* Ni2AgIO6 [#146]: r2SCAN+U shifted to the HSE06 gap refractive index in the long-wavelength limit 2.15, ε_inf 4.61, n(589 nm) 2.28, long-wavelength Δn 0.007, birefringence at 589 nm 0.008, E_onset (direct absorption, α = 1/μm) 2.44 eV
* C16H6O8Pb2 [#12]: r2SCAN+rVV10 CBM effective mass 0.98 m_0
* In4Au3AgBa2 [#115]: r²SCAN density of states at the Fermi level with spin-orbit coupling 0.57 per eV per atom
* N2H9InP2O8 [#43]: r²SCAN mean Bader basin volume V_Bader of N 15.6 Å³, mean Bader basin volume V_Bader of H 2.2 Å³, mean Bader basin volume V_Bader of In 11.3 Å³, mean Bader basin volume V_Bader of P 2.8 Å³, mean Bader basin volume V_Bader of O 16.0 Å³
* Au6KRb3S5 [#157]: r2SCAN+rVV10 per-atom electron population of the occupied S(3p) states 4.8, occupied S 3p band centre relative to the VBM -2.65 eV
* Ir2CaGe4 [#62]: r²SCAN mean Bader basin volume V_Bader of Ca 12.3 Å³, mean Bader basin volume V_Bader of Ir 21.7 Å³, mean Bader basin volume V_Bader of Ge 16.2 Å³
* Tl2AuMg3La3 [#189]: r²SCAN density of states at the Fermi level 0.94 per eV per atom
* Nb3Zn [Pm-3m]: r²SCAN per-atom electron population of the occupied Nb(4d) states 4.4, occupied Nb 4d band centre relative to EF -1.88 eV, per-atom electron population of the occupied Zn(3d) states 9.9, occupied Zn 3d band centre relative to EF -7.11 eV
* Pt11Zr9 [#87]: r²SCAN density of states at the Fermi level 0.57 per eV per atom
* Al2SbTe4 [P4/nnc]: r2SCAN+rVV10 occupied Te 5s band centre relative to the VBM -10.75 eV, per-atom electron population of the occupied Te(5p) states 4.3, occupied Te 5p band centre relative to the VBM -2.33 eV
* MgRu5Al6 [Immm]: r²SCAN real part of the dielectric function at 633 nm 0.52, ε″(633 nm) 21
* Sn2Pt2Rh4B [#139]: r²SCAN imaginary dielectric function ε2 (interband only) at 3 eV 15, imaginary dielectric function ε2 (interband only) at 5 eV 9.0
* Cu2USi2 [#139]: r²SCAN magnitude of ms(U) with SOC 2.17 μ_B
* Tl2TiBr5Cl [I4mm]: r2SCAN+rVV10 CBM effective mass 1.80 m_0
* BaAg2GeSeS3 [P1]: r2SCAN+rVV10 Ge quadrupolar coupling magnitude 7.31 MHz, highest Ge NQR frequency 1.16 MHz, principal EFG component Vzz at the Se site 28.1 ×10²¹ V/m², electric field gradient asymmetry η at the selenium nucleus 0.70
* Ti4ON [#109]: r²SCAN ρ_calc 5.01 g/cm3
* Pd6MgSb [#123]: r²SCAN real part of the dielectric function at 633 nm -7.1, ε″(633 nm) 25
* Zn2CuSc [#216]: r²SCAN mean atomic volume 15 A^3/atom
* CrIn2BaF8 [#2]: r2SCAN+U shear modulus μ 16.1 GPa, E-modulus 42.7 GPa, Poisson's ratio (μ) 0.33, ρ_calc 4.88 g/cm3, K 33.7 GPa, AU 5.6
* SnMn2Te4 [#62]: r2SCAN+rVV10 shortest Sn–Te bond length 2.75 Å, shortest Mn–Te bond length 2.81 Å
* CaLa2VO6 [R-3]: r2SCAN+U hole effective mass mh* in the (001) plane 19 m_0, hole effective mass along the c axis 24 m_0
* FeMgP2O7 [#2]: HSE theoretical lowest direct bandgap 4.32 eV
* YAu6Zn6 [Immm]: r²SCAN ρλ product along the least favorable axis 18.2 ×10⁻¹⁶ Ω m²
* YRuGa4 [Pmma]: r²SCAN Drude plasma frequency 3.67 eV, Fermi-surface rms average of vF 5.48 ×10⁵ m/s, ρλ 20.9 ×10⁻¹⁶ Ω m², lowest plasma frequency ωp 3.26 eV, maximum plasma frequency 4.33 eV, ρ × λ (best axis) 15.6 ×10⁻¹⁶ Ω m²